| Compound | Symmetry | System | Method | Isotropic ¹⁴N hyperfine coupling a [MHz] | Axial ¹⁴N hyperfine coupling b (A∥ = a + 2b) [MHz] | Quadrupole coupling eQVzz/h of ¹⁴N [MHz] | Net spin on the atom (in its Voronoi cell) [electrons] |
|---|---|---|---|---|---|---|---|
| beta-trisilicon tetranitride | P6_3/m | oxygen-oxygen pair (O_i–O_N), charge 0, spin 1/2, on the N site with 3 Si at a mean 1.73 Å, about Cs symmetry, nucleus: N with 3 Si at 1.71 to 1.74 Å, 2.58 Å from the atom with the most spin | DD-PBE0 on HSE06 geometries | 0.72 | 2.52 | -2.04 | 0.039 |